trigonal CdHg5Te6 (space group P3m1) / r2SCAN meta-GGA / cell volume per atom 35.5 Å3/atom